Simulation summary

According to rVV10, Ge substituting for Ga (site 3 of 3) in Ga3Al3P4As2 in Cm (1 in 9) (remark: doubtful: it includes the strain energy of another functional's geometry) has a substitution energy of 1.40 eV. According to r2SCAN, a thin film exposing the (110) face of PdAl₂ (≈15 Å thick, Al → Ga substitution at the outermost Al sites) has a work function of 4.55 eV.